[r2SCAN] Bi4Rh4SSe3 (R3): electron effective mass = 0.37 m_e
[LDA] W3Ga intermetallic (Pm-3n): volume = 14.8 Å³/atom
[SevenNet-0 (machine-learned potential)] Ag2Ga2SSe3 (C2), under biaxial strain of -0.8% in the (001) plane: energy relative to the unstrained cell = 0.612 meV/atom, mean in-plane stress, positive in tension = -0.475 GPa
[vdW-DF-C09] AsClSe (P3m1), under biaxial strain of +3% in the (0001) plane: lowest optical phonon at the zone centre (negative if imaginary) = 105.0 cm⁻¹